{"formula": "Ca3Ag3AsSb2", "sg": "P-62m", "xc": "PET-OMat-S (machine-learned potential)", "VRH shear modulus G [GPa]": 26.65, "Young's modulus E in the Hill approximation [GPa]": 67.73, "single-crystal elastic constant C11 [GPa]": 82.10, "single-crystal elastic constant C12 [GPa]": 35.00, "single-crystal elastic constant C13 [GPa]": 31.47, "single-crystal elastic constant C33 [GPa]": 83.22}
{"formula": "Cu3Sn", "sg": "No. 194", "case": "Pd-for-Cu substitution, 1/18 substitution", "xc": "LDA", "remark": "doubtful: it includes the strain energy of another functional's geometry", "ΔE_sub [eV]": -0.75}
{"formula": "Ba2CdAsBi", "sg": "No. 36", "case": "C-for-As substitution, 1/6 substitution", "xc": "PET-OMat-S (machine-learned potential)", "ΔE_sub [eV]": 4.56}
{"formula": "Ca3AgAu2PSb2", "sg": "No. 38", "xc": "PET-OMat-S (machine-learned potential)", "average volume per atom [Å³ per atom]": 23.5}
{"formula": "Sc2FeCo3", "sg": "P63/mmc", "xc": "HSE", "computed E_gap [eV]": 0.00}
{"formula": "CaY2Cu", "sg": "P4/mmm", "case": "(110) surface, 9.9 Å film", "xc": "HSEsol+SOC", "computed E_gap [eV]": 0.00}
{"formula": "orthorhombic lanthanum yttrium oxide(100)", "sg": "No. 62", "case": "t_film = 12.1 Å", "xc": "HISS", "electron affinity (EA) [eV]": 1.62}
{"formula": "CoPdNi4", "sg": "Cmmm", "xc": "GGA-PBEsol", "near-Fermi-level density of states (DOS, window half-width ≈ 0.4 eV) [states/eV per atom]": 1.386, "spin polarization P close to the Fermi level [%]": -69.52, "VRH shear modulus G [GPa]": 104.8, "Young's modulus E in the Hill approximation [GPa]": 272.0, "highest spin magnetic moment among all atomic sites [μB]": 1.838, "polycrystalline Poisson's ratio ν (Hill average)": 0.298}